Simulation summary

At the r2SCAN+rVV10 level, TlRhF₆ (space group C2/m, no. 12) shows a hole mass (at 17° from [10−1]) of 5.7 m_e and a hole mass (at 19° from [101]) of 12 m_e. At the DFT-r2SCAN level, TeSO₄ (space group Ima2, no. 46) shows a hole mass (along c) of 2.5 m_e, a hole mass (along a) of 4.9 m_e and a hole mass (along b) of 7.1 m_e. At the r2SCAN+U level, Cu₂NiF₉ (space group C2, no. 5) shows a hole mass (along b) of 1.4 m_e, a hole mass (at 19° from [10−1]) of 1.5 m_e and a hole mass (along [101]) of 8.0 m_e. At the DFT-r2SCAN level, Ba3Al2(HPO3)6 (space group R-3) shows a hole mass (in the ab plane) of 5.5 m_e and a hole mass (along c) of 5.7 m_e. According to DFT-r2SCAN, lisiguangite (BiCuPtS₃) has a hole mass (along b) of 0.58 m_e, a hole mass (along c) of 1.4 m_e and a hole mass (along a) of 3.5 m_e. According to DFT-r2SCAN, LiAg₂PS₄ (space group I4̄, no. 82) has a hole mass (in the ab plane) of 1.0 m_e and a hole mass (along c) of 1.8 m_e. At the r2SCAN+rVV10 level, KNaSe (space group Pnma, no. 62) shows a hole mass (along a) of 1.4 m_e, a hole mass (along c) of 2.9 m_e and a hole mass (along b) of 3.6 m_e. At the r2SCAN+rVV10 level, KIn₄Br₅ (space group I4/m, no. 87) shows a hole mass (in the ab plane) of 0.94 m_e and a hole mass (along c) of 0.30 m_e.